Simulation summary

trigonal Pr$_2$O$_3$ (0001) with an α-Li$_2$O (111) overlayer
functional: r2SCAN+rVV10
work of separation per unit area: 0.532 J m⁻²
smallest cross-interface atomic separation: 1.97 Å
interface dipole barrier: -0.823 eV

rhombohedral TlErS$_2$ (0001) with a rhombohedral KErS$_2$ (0001) overlayer
functional: r2SCAN+rVV10
work of separation per unit area: 1.06 J m⁻²
smallest cross-interface atomic separation: 3.17 Å
interface dipole barrier: -3.04 eV

Pnma SrHfO3(010) on P4/nmm LaSF(001)
functional: r2SCAN+rVV10
work of separation per unit area: 1.25 J m⁻²
smallest cross-interface atomic separation: 2.39 Å
interface dipole barrier: -1.44 eV

hexagonal LaSeF (10$\bar{1}$2) with a cubic BaF$_2$ (111) overlayer, coincidence cell 2
functional: r2SCAN+rVV10
work of separation per unit area: 0.724 J m⁻²
smallest cross-interface atomic separation: 2.37 Å
interface dipole barrier: -0.899 eV

cubic RuS$_2$ (100) with an orthorhombic SrHfO$_3$ (010) overlayer
functional: r2SCAN+rVV10
work of separation per unit area: 1.27 J m⁻²
smallest cross-interface atomic separation: 2.60 Å
interface dipole barrier: -0.339 eV

rhombohedral ZnPtF$_6$ (01$\bar{1}$2) with a tetragonal ZnF$_2$ (100) overlayer, coincidence cell 2
functional: r2SCAN+rVV10
work of separation per unit area: 0.723 J m⁻²
smallest cross-interface atomic separation: 1.92 Å
interface dipole barrier: -0.930 eV

orthorhombic SiSe$_2$ (010) with a MgCu2-type YPt$_2$ (100) overlayer
functional: r2SCAN+rVV10
remark: this method failed a lab check: work of separation
work of separation per unit area: 1.22 J m⁻²

orthorhombic SiSe$_2$ (010) with a cubic Li$_2$Se (110) overlayer
functional: r2SCAN+rVV10
work of separation per unit area: 0.192 J m⁻²
smallest cross-interface atomic separation: 3.05 Å
interface dipole barrier: 0.271 eV

TaN (10$\bar{1}$0) (P$\bar{6}$m2) with a hexagonal Ti (0001) overlayer, coincidence cell 3
functional: r2SCAN+rVV10
work of separation per unit area: 4.62 J m⁻²
smallest cross-interface atomic separation: 1.91 Å
contact potential difference Φ(Ti) − Φ(TaN): -0.752 eV

PbFCl-type LaSF (001) with a face-centered cubic Pt (100) overlayer
functional: r2SCAN+rVV10
remark: this method failed a lab check: work of separation
work of separation per unit area: 2.31 J m⁻²

tetragonal CuGaS$_2$ (110) with a NaCl-type LiI (110) overlayer
functional: r2SCAN+rVV10
work of separation per unit area: 0.369 J m⁻²
smallest cross-interface atomic separation: 2.40 Å
interface dipole barrier: -0.922 eV

bilayer of Bi$_2$S$_3$
functional: r2SCAN+rVV10
remark: this method failed a lab check: work of separation
separation energy per unit area: 0.270 J m⁻²

Fm-3m Al(110) on P6/mmm YbSi2(10-11)
functional: r2SCAN+rVV10
work of separation per unit area: 1.49 J m⁻²
smallest cross-interface atomic separation: 2.47 Å

cubic ZrO$_2$ (110) with a cubic BaF$_2$ (110) overlayer, coincidence cell 2
functional: r2SCAN+rVV10
work of separation per unit area: 1.09 J m⁻²
smallest cross-interface atomic separation: 2.15 Å
interface dipole barrier: -1.44 eV

P-3m1 ZrSe2(0001) on R-3m RbLaO2(0001)
functional: r2SCAN+rVV10
work of separation per unit area: 0.459 J m⁻²
smallest cross-interface atomic separation: 3.55 Å
interface dipole barrier: 3.59 eV

Pnma CaZrO3(100) on Fddd Sc2Se3(001)
functional: r2SCAN+rVV10
work of separation per unit area: 1.34 J m⁻²
smallest cross-interface atomic separation: 1.92 Å
interface dipole barrier: -0.274 eV